Calculated properties

NaLi₂H₃ (sodium lithium hydride) (P-3m1), carriers: holes by PBEsol, with HSE06's band energies => hole mobility along the highest-mobility axis (full matrix elements) 17 cm²/Vs, ab-plane hole mobility μh for tetragonal, trigonal or hexagonal symmetry 17 cm²/Vs, c-axis hole mobility (tetragonal, trigonal or hexagonal crystal) 17 cm²/Vs, hole weighted mobility μw (mobility × DOS mass^(3/2)) 460 cm²/Vs, τm (holes) 9 fs, acoustic-phonon share of the inverse hole mobility 1/μh (nearest 5%) 20 %